r²SCAN+rVV10 on rescaled rev-vdW-DF2 geometries run on As in place of one Al atom 4.2 Å below the Al/Ru-terminated RuAl(110) surface (remark: the same calculation in rev-vdW-DF2 missed its lab check on pure metals; the slab may have a lower magnetic state) finished: reaction energy of As-for-Al substitution by AsH₃ gas, with 3/2 H₂(g) and solid Al as by-products = -0.06 eV
RPBE ΔSCF on r²SCAN+rVV10 geometries run on bare C54-TiSi2(001), Cl atom (bonded to Al, and to Ti of the surface; one of 3 alike) of intact adsorbed AlCl3, coverage 0.64 per nm² (remark: its lab check passed, but had no case like this; the thin slab distorts; the surface is metastable, as it has a lower form; at best metastable, as a reacted form is lower; a bond of the surface opens) finished: EB(Cl 2p3/2) (EF = 0, calibrated to one experimental line) = 199.25 eV
r²SCAN-D4//ωB97X-D3(BJ) run on gas-phase protolysis RhCp(CO)2 + HI → RhI(CO)2 + CpH (remark: the same calculation in ωB97M-V missed its lab check on activation energies; the saddle lies below the separated products) finished: 298 K activation enthalpy for the singlet channel measured from the separated-reactant asymptote = 67.7 kJ mol⁻¹
DFT-PBEsol run on a single Ru adatom on one layer of pseudomorphic Co on Rh(111) (remark: functionals disagree on its spin; the added element's arrangement is assumed) finished: shortest distance to an Co atom at the transition state of the lowest-barrier hop = 2.26 Å, saddle-point height over the outermost atom of the clean surface, lowest-energy hopping path = 1.48 Å, Bader charge at the transition state for the most favourable hop = -0.15 e, magnitude of the adatom's Hirshfeld spin moment at the transition state of the lowest-barrier hop = 1.51 Bohr magnetons
DFT (r2SCAN) run on Σ3 CSL asymmetric tilt boundary in bcc Nb (GB planes (554̄) and (1̄1̄8), rotation axis [11̄0]) finished: nearest-neighbor Nb-Nb distance (shortest) = 2.55 Å
DFT (r2SCAN) run on In3 Mg1 (space group Pm3̄m), r2SCAN structure finished: vF (Fermi-surface average) = 15.1 ×10⁵ m/s
HSE06 on r²SCAN+rVV10 geometries run on barium-doped tetragonal HfO₂ (space group P42/nmc) with Ba on 9.38% of its cation sites and compensating vacancies on 4.69% of its O sites, stress-free, one quasi-random Hf29Ba3O61 cell (remark: the same calculation in r2SCAN+rVV10 missed its lab check; a more distorted form of the stress-free polar phase is lower; the tetragonal cell is distorted, and is tetragonal only on average) finished: energy above the polar orthorhombic phase (Pca2_1) = -75.3 meV per formula unit
PBE0-D3(BJ)//ωB97X-D3(BJ) run on gas-phase dissociative ionization e⁻ + MeOCH2CH2OMe → CH3OCHCH2OCH3⁺ + H + 2 e⁻, parent molecule: 1,2-dimethoxyethane finished: thermodynamic threshold energy at 0 K = 10.22 eV
r²SCAN molecular dynamics run on bare W(100), one impact of a neutral 15 eV He atom, incident along the normal, on a line that passes 0.55 Å from W at the top and 1.49 Å from W 1.5 Å below the top, slab at 0 K, at the moment of the greatest force on the projectile (remark: one trajectory, not a mean) finished: force felt by the impacting particle = 54.3 eV/Å, projectile–W nearest-neighbor distance = 1.14 Å, depth of the impinging particle referenced to the topmost atom of the host (positive downwards) = -0.92 Å, Ek(projectile) = 2.98 eV
PBEsol on r²SCAN+rVV10 geometries run on SrTiO₃ in the perovskite structure with 1 La and 1 Al substituting for Sr and Ti, respectively, per 4 f.u., lowest arrangement found, stress-free, space group P2, pseudocubic axes a ≤ b ≤ c (remark: this method missed its lab check) finished: optical relative permittivity parallel to a = 5.78, ion-clamped dielectric constant along b = 5.66, optical dielectric constant along the c axis = 5.73
r²SCAN+rVV10//rev-vdW-DF2 run on Al(C₂H₅)₂Cl adsorbed on Al-terminated γ-TiAl(110) (remark: the same calculation in rev-vdW-DF2 missed its lab check; some starts fell apart, so it may be short-lived; the slab's lower magnetic state isn't used) finished: adsorption energy, with more negative values meaning stronger binding = -1.67 eV, formation energy referenced to solid Al and gas-phase CH₄, HCl and H₂ = 0.34 eV
ωB97M-V//ωB97X-D3(BJ) run on the gas-phase ligand exchange Ir(acac)(cod) + BH3 → IrH(cod) + BH2OC(CH3)(CHC(CH3)(O)), acac: acetylacetonate, cod: 1,5-cyclooctadiene (remark: not checked against measurements) finished: molar reaction enthalpy ΔrH at T = 298 K = 19.9 kJ mol⁻¹, Gibbs free energy of the products relative to the reactants at 100 °C and 1 bar = 4.9 kJ mol⁻¹, Gibbs free energy of the products relative to the reactants at 200 °C and 1 bar = 0.3 kJ mol⁻¹, Gibbs free energy of the products relative to the reactants at 300 °C and 1 bar = -4.3 kJ mol⁻¹, Gibbs free energy of the products relative to the reactants at 400 °C and 1 bar = -8.9 kJ mol⁻¹
r²SCAN + a Boltzmann size-effect model run on orthorhombic ScRuSi, (001) top surface, current in that plane and perpendicular to [010], single crystal with fully diffuse surfaces (remark: not checked against measurements; its bulk resistivity comes from a calculation that missed its lab check) finished: resistivity at 295 K for a film thickness of 5 nm = 153 μΩ·cm, resistivity at 295 K for a film thickness of 10 nm = 142 μΩ·cm, resistivity at 295 K for a film thickness of 20 nm = 137 μΩ·cm
PBE0-D3(BJ)//ωB97X-D3(BJ) run on the gas-phase dissociative electron attachment e⁻ + SiH4 → SiH3 + H⁻ (remark: not checked against measurements) finished: thermodynamic threshold energy at 0 K = 3.12 eV
r²SCAN+rVV10 run on paired Sr_Hf and V_O at the 180° DW on (010) in o-HfO₂ (Pca2_1), with the tetragonal pattern kept and the polar layers in register, charge 0, defect at (0, 0, 0) and (0.25, -0.25, -0.25) of the non-polar parent's cell, 3-fold O site, one defect per 53 Å² of wall (remark: the defect changes its form as the wall passes) finished: shortest Sr bond length in the preferred domain = 2.30 Å, QB(Sr), lower-energy domain = 1.58 e
PBEsol (partly with r²SCAN force constants) + T-matrix and Boltzmann transport run on C (space group Fd3̄m), Pd on a lattice site (Pd(C)), charge -1, 3 unpaired electrons, no free-carrier scattering, 1e20 defects/cm³ (remark: the same calculation in r2SCAN missed its lab check on dopants that give free carriers; leaves out scattering by the defect's spin or reorientation; from a small supercell, whose images affect the defect strongly) finished: lattice thermal conductivity at 300 K with defect scattering from the mass difference only = 541 W/m-K, lattice thermal conductivity at 300 K with defect scattering from force-constant changes only = 854 W/m-K
hybrid DFT (HSE06) run on an O vacancy holding two H in amorphous In-Ga-Zn oxide (In:Ga:Zn = 2:3:1), 8 sampled sites that can trap electrons, Fermi level at the conduction band minimum (remark: a learned potential made the glass; not checked against measurements) finished: fraction of sites with stable charge state +2 = 100 %
r²SCAN with HSE06 band edges run on tausonite (SrTiO₃), substitutional Ru on the Sr site (Ru(Sr)) (remark: such peaks were too low in GaN) finished: emission peak energy for radiative hole capture in charge state +1 = 1.05 eV
r²SCAN+rVV10 run on fluorinated (1̄11) surface of monoclinic HfO₂ with 18.3 F atoms per nm², reaction HfBr2* + F* + HBr(g) → HfBr3* + HF(g) at a top Hf atom (originally bonded to already come out onto the surface, 6.3 Å from its site, and has 6 F), in a rebuilt form of the surface, 1.31 nm² cell (remark: not checked against measurements; the surface has many rebuilt forms, and lower ones may exist; the surface is metastable, as it has a lower form) finished: reaction energy for uptake of the ligand = 0.28 eV
r²SCAN+rVV10 run on TiO₂ in the rutile structure with Zr occupying 1 of the Ti sites in 8 formula units, (110) film at 0% biaxial strain, space group C2/m (remark: not checked against measurements; for one orientation of the dopants) finished: effective co-ordination number of zirconium = 6, largest zirconium shift from the ideal position = 0.00 Å, largest oxygen shift from the ideal position = 0.13 Å
rev-vdW-DF2//r²SCAN+rVV10 run on bare Ru(0001), tricarbonyl(trimethylenemethane)ruthenium adsorbed on a full inhibitor layer of thiophene (bound by thiophene → C4H4S*; 2.5 per nm²), 1.57 nm² cell (remark: not checked against measurements) finished: adsorption energy for molecular (undissociated) adsorption, negative if favorable = -0.70 eV
r²SCAN with semicore states run on a-In–Ga–Zn–O with cation ratio In:Ga:Zn = 1:3:2, Ga atom (bonded to 4 O at 1.81 to 1.95 Å), defect-free, quenched sample 3 (remark: such values missed their lab check; a learned potential made the glass) finished: ⁷¹Ga quadrupolar coupling constant C_Q = -31.0 MHz
transition-state theory on HSE06-D3(BJ)//r²SCAN+rVV10 run on amorphous Ta₂O₅ with a surface OH concentration of 4.7 per nm², reaction O-HfCl3* + H2O → O-HfCl2(OH)* + HCl (co-reactant's ligand exchange; following O-H* + HfCl4 → O-HfCl3* + HCl; the grafted Hf is bonded to two O and one OH of the surface), 1.27 nm² cell (remark: r2SCAN+rVV10 missed its lab check on barriers; a lower path may exist; one patch of a glass that a learned potential made; other bonds change too; the barrier may be largely the molecule's release from another site; the products lie above the transition state) finished: log₁₀ of the rate of crossing the barrier from the gas, per free site, in s⁻¹, at p = 1 Torr and T = 200 °C = 2.3, log₁₀ of the rate of crossing the barrier from the gas, per free site, in s⁻¹, at p = 1 Torr and T = 300 °C = 2.3, log₁₀ of the rate of crossing the barrier from the gas, per free site, in s⁻¹, at p = 1 Torr and T = 400 °C = 2.3, log10[k(100 °C)/s⁻¹], starting from the adsorbed state = 2.0, log10[k(200 °C)/s⁻¹], starting from the adsorbed state = 4.3, log10[k(300 °C)/s⁻¹], starting from the adsorbed state = 5.7
optB86b-vdW on r²SCAN geometries run on Ru1 Ti1 (space group Pm3̄m), substitutional Al on the Ti site (Al(Ti)), rich limits set by the pure elements or spontaneous vacancies, ignoring other compounds (remark: not checked against measurements) finished: E_sol(Al), Ru-rich, μ_Al = E_bulk(Al) = -1.91 eV, E_sol(Al), Ti-rich, μ_Al = E_bulk(Al) = -0.38 eV